Relaxed structures from a DFT study of these cases:
- a regular Si-Si bond with added S near the interface of SiO2 on Si0.75Ge0.25(001) strained to Si
- a regular Si-Si bond near the interface of SiO2 on Si0.75Ge0.25(001) strained to Si

They can include metastable forms and reference structures, such as a clean host or a free molecule. Learned potentials proposed many of the starting structures, and made any amorphous part.

A periodic cell (Ge20H6O69SSi113), relaxed in HSE06:
209
Lattice="10.8886 0 0 0 10.8886 0 0.5327 0.1803 30.2467" pbc="T T T"
O 2.81 8.17 0.17
O 8.326 2.688 0.267
Si 1.654 7.077 0.604
Si 3.925 9.297 0.637
Si 1.262 1.261 0.728
Si 4.393 4.1 0.66
Si 9.131 9.078 0.728
Si 7.244 1.554 0.778
Si 9.442 3.757 0.842
Si 7.444 7.352 0.751
Si 2.803 5.397 1.852
Si 5.572 8.175 1.927
Si 8.307 5.496 1.951
Si 0.076 8.171 1.951
Si 2.804 10.893 1.966
Si 5.666 2.737 2.056
Si 8.281 10.817 2.08
Si 0.048 2.599 2.184
Si 4.194 6.752 3.239
Si 4.197 1.365 3.309
Si 1.496 4.052 3.317
Si 1.454 9.513 3.32
Si 6.992 4.118 3.375
Si 9.683 6.769 3.353
Si 6.84 9.516 3.386
Si 9.607 1.244 3.491
Si 2.851 8.134 4.622
Si 2.86 2.72 4.686
Si 8.296 2.713 4.743
Ge 0.117 5.376 4.741
Ge 5.514 5.406 4.701
Si 8.272 8.138 4.676
Ge 0.108 10.777 4.804
Ge 5.487 10.867 4.763
Ge 1.501 1.348 6.11
Ge 6.917 1.365 6.136
Si 4.178 4.039 6.111
Si 9.639 4.008 6.144
Ge 1.516 6.8 6.095
Ge 6.915 6.782 6.105
Si 9.592 9.426 6.132
Si 4.131 9.451 6.104
Si 5.527 2.715 7.495
Si 10.986 2.664 7.509
Si 2.851 5.399 7.482
Si 8.263 5.363 7.473
Si 5.508 8.129 7.479
Si 10.969 8.111 7.48
Si 2.815 10.817 7.485
Si 8.28 10.82 7.479
Si 4.164 1.331 8.793
Si 1.493 4.018 8.81
Si 9.602 6.741 8.801
Si 1.436 9.466 8.835
Si 6.91 9.456 8.806
Si 9.618 1.288 8.856
Si 6.922 4.011 8.865
Si 4.162 6.775 8.867
Ge 10.953 5.345 10.149
Ge 5.525 10.838 10.137
Si 8.264 2.625 10.228
Si 2.851 2.684 10.177
Ge 5.537 5.381 10.236
Si 2.779 8.138 10.216
Si 8.26 8.094 10.163
Ge 10.964 10.797 10.268
Si 4.149 9.53 11.529
Ge 1.521 1.339 11.614
Ge 6.876 1.254 11.643
Si 4.175 3.988 11.608
Si 9.645 3.968 11.56
Ge 1.392 6.734 11.592
Ge 6.939 6.767 11.648
Si 9.561 9.387 11.603
Si 8.317 5.277 12.946
Si 2.796 5.351 12.913
Si 5.472 8.207 12.882
Si 5.5 2.641 13.02
Si 11.018 2.697 12.969
Si 10.841 8.017 13.008
Si 8.191 10.671 12.995
Si 2.921 10.884 12.998
Si 9.569 1.274 14.145
Si 4.117 6.816 14.143
Si 1.485 9.421 14.111
Si 6.933 3.962 14.303
Si 1.51 4.048 14.363
Si 6.794 9.361 14.432
Si 4.2 1.375 14.519
Si 9.489 6.621 14.454
Si 10.963 10.756 15.315
Ge 5.783 5.726 15.423
Si 8.362 2.593 15.629
Si 7.511 7.39 15.598
Si 2.776 8.139 15.566
Ge 11.045 5.39 15.811
Si 3.063 3.023 15.868
Ge 5.605 10.877 15.906
S 9.882 9.105 16.086
O 0.866 0.646 16.481
Si 10.056 3.552 16.934
Si 4.268 4.773 16.983
Si 3.946 9.54 17.003
Si 1.754 6.67 17.073
Si 7.288 1.228 17.196
O 2.302 2.544 17.277
Si 0.796 1.939 17.447
O 3.034 5.726 17.515
H 2.981 10.439 17.688
O 8.345 0.181 17.925
Si 8.883 9.532 17.91
Ge 7.331 7.782 17.963
H 9.542 3.926 18.267
O 5.076 4.265 18.297
O 6.784 2.265 18.351
O 1.126 7.37 18.417
Si 5.274 8.667 18.677
O 0.472 1.328 18.898
O 10.035 9.155 19.003
Si 6.337 3.638 19.08
O 7.559 4.718 19.182
O 9.777 6.469 19.393
Si 10.791 7.751 19.403
O 5.655 10.067 19.456
Si 8.165 6.195 19.56
O 4.719 7.632 19.822
Si 11.023 1.29 20.464
O 5.838 3.266 20.558
O 9.426 1.176 20.77
O 0.448 8.144 20.878
O 0.684 2.678 21.047
Si 5.633 10.502 21.011
O 0.825 10.847 21.101
O 4.734 0.926 21.189
O 3.287 3.082 21.247
O 7.923 6.41 21.152
Si 4.603 7.75 21.437
Si 4.761 2.508 21.49
O 7.147 10.806 21.452
O 1.625 5.047 21.733
O 3.099 7.343 21.838
Si 11.087 9.499 21.751
Si 8.663 0.231 21.851
Si 1.833 3.429 21.877
O 4.98 9.275 21.851
O 9.488 9.729 21.94
O 5.599 6.739 22.196
Si 7.086 6.213 22.519
Si 2.377 6.149 22.645
O 5.256 2.723 23.009
O 7.081 4.66 22.984
O 0.867 9.271 23.197
O 8.674 0.97 23.276
O 1.653 2.877 23.377
O 3.53 5.318 23.42
O 7.684 7.096 23.729
O 1.393 6.759 23.758
Si 6.263 3.605 23.905
H 2.107 3.293 24.114
Si 0.706 8.109 24.304
O 10.054 7.772 24.543
Si 8.082 1.227 24.744
O 7.219 2.596 24.719
O 5.395 4.446 24.98
Si 3.954 5.161 24.958
Si 8.618 7.288 25.031
O 7.18 10.831 25.185
O 2.79 4.211 25.578
O 9.338 1.446 25.734
O 4.029 6.604 25.658
O 1.36 8.595 25.677
O 8.73 5.863 25.803
O 8.036 8.445 26.007
O 5.495 8.811 25.978
H 2.829 10.619 26.103
Si 6.908 9.589 26.197
O 0.765 2.693 26.384
Si 4.579 7.689 26.721
Si 2.183 9.471 26.75
Si 10.164 2.239 26.863
Si 2.031 3.573 26.855
O 9.369 3.615 27.205
Si 8.966 5.187 27.253
O 3.322 8.475 27.366
O 3.094 2.625 27.604
O 5.259 4.167 27.694
O 6.91 10.22 27.686
O 1.602 4.792 27.807
O 5.431 6.846 27.819
O 1.161 10.014 27.878
O 5.341 1.464 28.003
O 10.161 6.027 27.977
O 10.346 1.188 28.089
O 7.595 5.32 28.085
Si 4.54 2.834 28.283
Si 6.02 5.44 28.371
Si 6.127 0.256 28.75
Si 0.573 5.523 28.804
Si 11.001 10.784 28.831
O 9.898 9.732 29.395
O 1.386 6.718 29.516
H 7.696 7.297 29.565
O 5.086 10.208 29.559
O 7.197 0.955 29.719
O 4.376 3.13 29.865
O 10.929 4.439 29.866
H 2.34 2.333 29.953
O 5.769 5.349 29.973
O 0.845 0.368 30.183
